Sr₂V(BO₃)₂ (space group R-3m, rhombohedral) by r²SCAN+U shifted to the HSE06 gap -> onset of direct absorption at 1 per μm 4.07 eV, calculated onset above band gap 1.08 eV, onset of direct absorption at 10 per μm 7.40 eV, direct absorption at 589 nm 0.00 per μm, efficiency of an ideal solar cell 0.5 μm thick by direct absorption 0.1 %
K₆AgBr₅ (space group C2/m, monoclinic) by r²SCAN+rVV10 shifted to the HSE06 gap -> onset of direct absorption at 1 per μm 3.38 eV, calculated onset above band gap 0.06 eV, onset of direct absorption at 10 per μm 3.42 eV, direct absorption at 589 nm 0.00 per μm, efficiency of an ideal solar cell 0.5 μm thick by direct absorption 1.8 %
TlCrF₄ (space group C2/c, monoclinic) by r²SCAN+U shifted to the HSE06 gap -> onset of direct absorption at 1 per μm 5.24 eV, calculated onset above band gap 0.73 eV, onset of direct absorption at 10 per μm 5.89 eV, direct absorption at 589 nm 0.00 per μm, efficiency of an ideal solar cell 0.5 μm thick by direct absorption 0.0 %
Na₂Ni(SeO₃)₂ (space group P-3, trigonal) by r²SCAN+U shifted to the HSE06 gap -> onset of direct absorption at 1 per μm 5.38 eV, calculated onset above band gap 0.29 eV, onset of direct absorption at 10 per μm 6.11 eV, direct absorption at 589 nm 0.00 per μm, efficiency of an ideal solar cell 0.5 μm thick by direct absorption 0.0 %